First-principles data

Task: estimate the r²SCAN result for amorphous Si69Mg31 oxynitride with 25% N (remark: a learned potential made the glass).
Answer: static dielectric constant 7.17